Calculated properties

Formula, Case, Functional, Remark, ΔΔE_ads vs. clean surface (positive = weaker binding) [eV]
HI adsorbed on Ru(0001) precovered with 1.3 cod per nm², "1.59 nm² cell, cod: 1,5-cyclooctadiene", r²SCAN+rVV10//rev-vdW-DF2, the same calculation in rev-vdW-DF2 missed its lab check on clean surfaces; an adsorbed state may be short-lived; the clean surface's cell may differ in width, 0.03
CHOH(ads) on Rh(111) with an initial acetylacetonate coverage of 1.3 per nm², "1.57 nm² cell, acac: acetylacetonate", RPBE//rev-vdW-DF2, the same calculation in rev-vdW-DF2 missed its lab check on clean surfaces; the clean surface's cell may differ in width, -0.08
Al(CH₃)₃ adsorbate on the Al termination of Al₃Ti(110) with an existing CH₃CH(CH₃)O adlayer (3.6 CH₃CH(CH₃)O nm⁻²), 1.4 nm² cell, r²SCAN+rVV10//rev-vdW-DF2, the same calculation in rev-vdW-DF2 missed its lab check on clean surfaces; an adsorbed state may be short-lived; it binds differently on the clean surface, 0.68
AlH(CH3) adsorbed on Al-terminated θ-CuAl2(001) precovered with 1.1 iPr-amd per nm², "1.83 nm² cell, iPr-amd: N,N'-diisopropylacetamidinate", rev-vdW-DF2, this method missed its lab check on clean surfaces; the clean surface's cell may differ in width, 0.05
SiH4 adsorbed on Ni/Si-terminated NiSi(111) precovered with 1.9 dmap per nm², "1.54 nm² cell, dmap: 1-dimethylamino-2-propoxide", RPBE//rev-vdW-DF2, the same calculation in rev-vdW-DF2 missed its lab check on clean surfaces; an adsorbed state may be short-lived; the layer has a lower arrangement that the search missed; the clean surface's cell may differ in width; it binds differently on the clean surface, -0.05
Br-precovered Mo(321) (7.2 Br per nm²) with adsorbed H₂, 1.11 nm² cell, r²SCAN+rVV10//rev-vdW-DF2, the same calculation in rev-vdW-DF2 missed its lab check on clean surfaces; it may split as it lands, 0.23
AlH(CH3)2 adsorbed on Al-terminated γ-TiAl(110) precovered with 10.2 CH3 per nm², 1.37 nm² cell, optB88-vdW//rev-vdW-DF2, the same calculation in rev-vdW-DF2 missed its lab check on clean surfaces; the surface itself rearranges; an adsorbed state may be short-lived; it may split as it lands; the layer has a lower arrangement that the search missed; may include a further rebuilding of the surface; it binds differently on the clean surface, 0.88
"SiH₃N(CH₃)₂ adsorbate on delta-Ni₂Si(100) indexed with b < a < c, Ni termination, precovered with N(CH₃)₂ at 3.8 nm⁻²", 1.05 nm² cell, RPBE//rev-vdW-DF2, "the same calculation in rev-vdW-DF2 missed its lab check on clean surfaces; the surface itself rearranges; the layer rearranges into a higher form than its reference, and a lower one may exist; an adsorbed state may be short-lived; it may split as it lands", 1.57
SiH₃N(CH₃)₂ adsorbed on the Si-terminated Mo₃Si(110) surface pre-covered by 8.9 Cl nm⁻², 1.35 nm² cell, rev-vdW-DF2, this method missed its lab check on clean surfaces; it binds differently on the clean surface, 1.83
NbI₅ adsorbate on the Si termination of NbSi₂(10-12) with an existing CH₃ adlayer (6.5 CH₃ nm⁻²), 1.53 nm² cell, RPBE//rev-vdW-DF2, "the same calculation in rev-vdW-DF2 missed its lab check on clean surfaces; the surface itself rearranges; includes a transfer of charge that depends on the cell, and is probably overstated; an adsorbed state may be short-lived; it may split as it lands; may include a further rebuilding of the surface; it binds differently on the clean surface", 1.46
"SiH₃Cl adsorbed on Si-terminated RhSi(011) (MnP type, axes b < a < c) carrying 8.8 preadsorbed Cl per nm²", 1.58 nm² cell, r²SCAN+rVV10//rev-vdW-DF2, the same calculation in rev-vdW-DF2 missed its lab check on clean surfaces; an adsorbed state may be short-lived; it binds differently on the clean surface, 0.39
CH₂OH(ads) on Ir(211) with an initial EtCp coverage of 1.6 per nm², 1.82 nm² cell, r²SCAN+rVV10//rev-vdW-DF2, the same calculation in rev-vdW-DF2 missed its lab check on clean surfaces; an adsorbed state may be short-lived; the clean surface's cell may differ in width, 0.24